DFT results

1. monoclinic Cd3Mg2STe4 [#8]: HSE06 (remark: doubtful: the result may have an error that comes from the set-up or the analysis) mean distance from the Mg site to its first shell of neighbours 2.716 Å
2. monoclinic Mg2SO4 [#13]: r²SCAN+D3(BJ) mean distance from the Mg site to its first shell of neighbours 2.057 Å